DFT results

* bixbyite indium sesquioxide (Ia3̄, #206), B_In, In site symmetry C2, defect charge 0, B off-site (interstitial + vacancy type), N_def = 1e20 cm^-3: PBEsol (partly with r2SCAN force constants) + T-matrix and Boltzmann transport (remark: the same calculation in r2SCAN missed its lab check) average phonon-defect scattering rate at 0.5 THz due to force-constant changes only 0.21 ns⁻¹, average phonon-defect scattering rate at 1 THz due to force-constant changes only 4.1 ns⁻¹, average phonon-defect scattering rate at 1.5 THz due to force-constant changes only 41 ns⁻¹, average phonon-defect scattering rate at 2 THz due to force-constant changes only 110 ns⁻¹, average phonon-defect scattering rate at 3 THz due to force-constant changes only 120 ns⁻¹, average phonon-defect scattering rate at 4 THz due to force-constant changes only 120 ns⁻¹
* C (Fd-3m), Fe on C's site, neutral, 1e20 defects/cm³: HSE06 (partly with r2SCAN force constants) + T-matrix and Boltzmann transport (remark: the same calculation in r2SCAN missed its lab check; from a small supercell, whose images affect the defect strongly) average phonon-defect scattering rate at 4 THz due to force-constant changes only 0.14 ns⁻¹, average phonon-defect scattering rate at 6 THz due to force-constant changes only 0.75 ns⁻¹, average phonon-defect scattering rate at 8 THz due to force-constant changes only 2.5 ns⁻¹, average phonon-defect scattering rate at 12 THz due to force-constant changes only 20 ns⁻¹, average phonon-defect scattering rate at 16 THz due to force-constant changes only 180 ns⁻¹, average phonon-defect scattering rate at 24 THz due to force-constant changes only 95 ns⁻¹